DFT results

A two-dimensional (2D) nanosheet of BiSbSeTe2 (R3m) (1-layer-thick film) was studied in PBE+D3, where its calculated band gap Eg equals 0.8 eV.
Bi2Sb2Se3Te3 (Pm) was studied in WC, where its calculated band gap Eg equals 0.3 eV.